Calculated properties

LiHo3Ge2O8F2 [C2/c, monoclinic], Sb-for-Ge substitution by r2SCAN with HSE06 band edges (remark: 4f levels left out) → charge-state transition level (+1/-1) referenced to the VBM 4.10 eV, charge-state transition level (+1/-1) under the CBM 2.08 eV
dimagnesium silicate [Fd-3m, cubic], native Mg interstitial by r2SCAN with HSE06 band edges (remark: further charges may be stable) → number of singly occupied orbitals in the +2 charge state 0.00, number of singly occupied orbitals in the +1 charge state 1
Ba2Si5N8 [Pmn21, orthorhombic], (010) surface plane, top layer Si, then 2 N, from the bulk band edges by r²SCAN → valence band maximum below the vacuum level 3.94 eV
WZ gallium monoarsenide, Ga-on-As antisite by r2SCAN with HSE06 band edges → number of singly occupied orbitals in the -1 charge state 1, number of singly occupied orbitals in the -2 charge state 0.00
In4AsP3 [P-43m], Ge on P's site, in the growth that favours it most by r2SCAN+rVV10 with HSE06 band edges → formation energy (EF = Eg/2) 0.73 eV
CsCdAuS2 [Cmme, orthorhombic], (010) surface plane, top layer a half layer of Cs, then S, from the bulk band edges by HSE06 → EA 0.06 eV
Z-phase CrNbN, (111) surface plane, top layer NbN, then Cr by r²SCAN → displacement of surface niobium atoms away from the middle of the slab -0.08 angstrom, displacement of surface nitrogen atoms away from the middle of the slab 0.09 angstrom
Sc3GaO6 [R-3], (10-11) surface, ending in half a plane of Sc over O and O, from the bulk band edges by r²SCAN → valence band maximum below the vacuum level 6.04 eV
CaHfTi2O7 [P-1, triclinic], O vacancy, lattice site 2i, frac. coords [0.07, 0.22, 0.79] by r2SCAN with HSE06 band edges (remark: further charges may be stable) → charge-state transition level (+2/+1) referenced to the VBM 3.72 eV, charge-state transition level (+2/+1) under the CBM 0.91 eV, charge-state transition level (+1/0) referenced to the VBM 4.44 eV, donor ionization energy (+1/0) 0.19 eV
SrSc2S4 [Pnma], Sc on Sr's site by HSE06 (remark: further charges may be stable) → charge-state transition level (+1/0) referenced to the VBM 1.99 eV, donor ionization energy (+1/0) 0.34 eV
monoclinic zirconium(IV) oxide [P21/c, monoclinic], C-for-O substitution neighboring a Ga-for-Zr substitution by r²SCAN → minimum computed energy of the pair at 3.88 Å relative to the pair at its shortest separation (total charge -3) 0.44 eV, minimum computed energy of the pair at 4.05 Å relative to the pair at its shortest separation (total charge -3) 0.65 eV, minimum computed energy of the pair at 4.27 Å relative to the pair at its shortest separation (total charge -3) 0.40 eV, minimum computed energy of the pair at 4.4 Å relative to the pair at its shortest separation (total charge -3) 0.44 eV, minimum computed energy of the pair at 4.47 Å relative to the pair at its shortest separation (total charge -3) 0.63 eV, minimum computed energy of the pair at 4.52 Å relative to the pair at its shortest separation (total charge -3) 0.48 eV
C6H10MnN8O [P-1, triclinic] by r2SCAN+rVV10 → energy of exfoliation 25.3 meV/Å^2, exfoliation energy 29 meV/atom, rigid-layer exfoliation energy 30.8 meV/Å^2, monolayer ionization energy 4.44 eV